formula	space group	method	remark	result
Sr2Zn2Sb2O	P63/mmc	r²SCAN + SOC	The undoped crystal's own electrons and holes change the coefficient by 10 μV/K or more up to 10¹⁸ per cm³ at 900 K, and the second set's often at heavier doping and lower temperature too. Those values hang on the gap, and on giving electrons and holes the same relaxation time. r2SCAN usually makes a gap too narrow. HSE06 gives these bands a gap of 0.94 eV	Seebeck coefficient S (undoped, DOS scattering, 600 K) 476 μV/K; Seebeck coefficient S (undoped, DOS scattering, 900 K) 286 μV/K
Sr2AlSiP	P21/m	r²SCAN + SOC	The undoped crystal's own electrons and holes change the coefficient by 10 μV/K or more up to 10¹⁸ per cm³ at 600 K and up to 10¹⁹ at 900 K, and the second set's often at heavier doping and lower temperature too. Those values hang on the gap, and on giving electrons and holes the same relaxation time. r2SCAN usually makes a gap too narrow. HSE06 gives these bands a gap of 0.73 eV	Seebeck coefficient S (undoped, DOS scattering, 300 K) 611 μV/K; Seebeck coefficient S (undoped, DOS scattering, 600 K) 326 μV/K; Seebeck coefficient S (undoped, DOS scattering, 900 K) 223 μV/K
chalcopyrite CdSb2Sn	-	r²SCAN + SOC	The undoped crystal's own electrons and holes change the coefficient by 10 μV/K or more up to 10¹⁹ per cm³ at 300 K, up to 10¹⁹ at 600 K and up to 10²⁰ at 900 K, and the second set's often at heavier doping and lower temperature too. Those values, of which some even have their sign reversed, hang on the gap, and on giving electrons and holes the same relaxation time. r2SCAN usually makes a gap too narrow	Seebeck coefficient S (undoped, DOS scattering, 300 K) -95 μV/K; Seebeck coefficient S (undoped, DOS scattering, 600 K) -63 μV/K; Seebeck coefficient S (undoped, DOS scattering, 900 K) -53 μV/K
Bi3InTe6	No. 160	HSE06 + SOC	-	Seebeck coefficient S (undoped, DOS scattering, 300 K) -115 μV/K; Seebeck coefficient S (undoped, DOS scattering, 600 K) -87 μV/K; Seebeck coefficient S (undoped, DOS scattering, 900 K) -68 μV/K
BaAuSe3	P21/m	HSE06 + SOC	-	Seebeck coefficient S (undoped, DOS scattering, 300 K) -1 μV/K; Seebeck coefficient S (undoped, DOS scattering, 600 K) -2 μV/K; Seebeck coefficient S (undoped, DOS scattering, 900 K) -2 μV/K
Mg6Ge2Si	Immm	HSE06 + SOC	-	Seebeck coefficient S (undoped, DOS scattering, 300 K) -525 μV/K; Seebeck coefficient S (undoped, DOS scattering, 600 K) -295 μV/K; Seebeck coefficient S (undoped, DOS scattering, 900 K) -205 μV/K
Ag2BaS2	No. 164	r²SCAN + SOC	-	Seebeck coefficient S (undoped, DOS scattering, 900 K) -752 μV/K
AgAuCl4	No. 15	r²SCAN + SOC	The undoped crystal's own electrons and holes change the coefficient by 10 μV/K or more up to 10¹⁸ per cm³ at 600 K and up to 10¹⁹ at 900 K, and the second set's often at heavier doping and lower temperature too. Those values, of which some even have their sign reversed, hang on the gap, and on giving electrons and holes the same relaxation time. r2SCAN usually makes a gap too narrow. HSE06 gives these bands a gap of 1.83 eV	Seebeck coefficient S (undoped, DOS scattering, 600 K) -486 μV/K; Seebeck coefficient S (undoped, DOS scattering, 900 K) -358 μV/K
Cs2Pt3S4	No. 69	r²SCAN + SOC	-	Seebeck coefficient S (undoped, DOS scattering, 900 K) -159 μV/K
Ni3Ga7	Im-3m	r²SCAN + SOC	The undoped crystal's own electrons and holes change the coefficient by 10 μV/K or more up to 10²¹ per cm³ at 300 K, up to 10²¹ at 600 K and up to 10²¹ at 900 K, and the second set's often at heavier doping and lower temperature too. Those values, of which some even have their sign reversed, hang on the overlap, and on giving electrons and holes the same relaxation time. HSE06 gives these bands no gap	Seebeck coefficient S (undoped, DOS scattering, 300 K) -16 μV/K; Seebeck coefficient S (undoped, DOS scattering, 600 K) -30 μV/K; Seebeck coefficient S (undoped, DOS scattering, 900 K) -41 μV/K
dzharkenite (FeSe2)	-	HSE06 + SOC	-	Seebeck coefficient S (undoped, DOS scattering, 900 K) -838 μV/K
PPdPr	No. 194	HSE06	-	Seebeck coefficient S (undoped, DOS scattering, 300 K) 20 μV/K; Seebeck coefficient S (undoped, DOS scattering, 600 K) 41 μV/K; Seebeck coefficient S (undoped, DOS scattering, 900 K) 55 μV/K
As4MgSn2Zn	No. 82	HSE06 + SOC	-	Seebeck coefficient S (undoped, DOS scattering, 600 K) -766 μV/K; Seebeck coefficient S (undoped, DOS scattering, 900 K) -502 μV/K
Cd2SnSiAs4	I-4	r²SCAN + SOC	The undoped crystal's own electrons and holes change the coefficient by 10 μV/K or more up to 10¹⁸ per cm³ at 600 K and up to 10¹⁹ at 900 K, and the second set's often at heavier doping and lower temperature too. Those values hang on the gap, and on giving electrons and holes the same relaxation time. r2SCAN usually makes a gap too narrow. HSE06 gives these bands a gap of 0.89 eV	Seebeck coefficient S (undoped, DOS scattering, 300 K) -873 μV/K; Seebeck coefficient S (undoped, DOS scattering, 600 K) -413 μV/K; Seebeck coefficient S (undoped, DOS scattering, 900 K) -257 μV/K
GePt3	No. 140	HSE06 + SOC	-	Seebeck coefficient S (undoped, DOS scattering, 300 K) -56 μV/K; Seebeck coefficient S (undoped, DOS scattering, 600 K) -49 μV/K; Seebeck coefficient S (undoped, DOS scattering, 900 K) -43 μV/K
weberite-type Na2O7Te2	-	r²SCAN + SOC	The holes are so heavy that they may hop rather than move in bands, which the calculation assumes	Seebeck coefficient S (undoped, DOS scattering, 900 K) -865 μV/K